Simulation summary

BeGeAsP (I2₁2₁2₁) | r2SCAN + SOC | valence split off energy 0.20 eV | valence spin splitting 0.00 meV | valence spin splitting coefficient α 0.06 eV Å | conduction spin splitting 12 meV
Na₃CeY₃Se₈ (R3̄m) | r2SCAN + SOC | valence split off energy 0.33 eV | valence spin splitting 0.00 meV | valence spin splitting coefficient α 0.00 eV Å | conduction spin splitting 0.00 meV | conduction spin splitting coefficient α 0.00 eV Å
stannite Cu₂CdGeSe₄ | r2SCAN + SOC | valence split off energy 0.13 eV | valence spin splitting 1 meV | valence spin splitting coefficient α 0.18 eV Å | conduction spin splitting 2 meV | conduction spin splitting coefficient α 0.53 eV Å
CuGaTeSe (Cc) | r2SCAN + SOC | valence split off energy 0.34 eV | valence spin splitting 8 meV | valence spin splitting coefficient α 0.59 eV Å | conduction spin splitting 9 meV | conduction spin splitting coefficient α 0.73 eV Å
Rb₂Zn₃Se₄ (Ibam) | r2SCAN + SOC | valence split off energy 0.36 eV | valence spin splitting 0.00 meV | valence spin splitting coefficient α 0.00 eV Å | conduction spin splitting 0.00 meV | conduction spin splitting coefficient α 0.00 eV Å
LiCuGa₂Te₄ (I4̄) | r2SCAN + SOC | valence split off energy 0.59 eV | valence spin splitting 0.00 meV | valence spin splitting coefficient α 0.16 eV Å | conduction spin splitting 0.00 meV | conduction spin splitting coefficient α 0.28 eV Å
defect chalcopyrite ZnGa₂Te₄ | r2SCAN + SOC | valence split off energy 0.85 eV | valence spin splitting 0.00 meV | valence spin splitting coefficient α 0.12 eV Å | conduction spin splitting 2 meV | conduction spin splitting coefficient α 0.10 eV Å